Simulation summary

Compound & Space group & Theory & Modulus of rigidity [GPa] & Young's modulus [GPa] \\
\hline
lead terbium telluride PbTb2Te4 & Pnma, No. 62 & r²SCAN+rVV10 & 19 & 50 \\